crystal  symmetry  case  theory  lowest q = 0 optical phonon frequency ν_opt (minus sign if imaginary) [1/cm]
LiS8  P-1  at 1.5 GPa  r2SCAN+D3(BJ)  -25.52
Fe2Pd4CuPt  Cmmm, No. 65  under 16 GPa pressure  EAM (force field)  57.10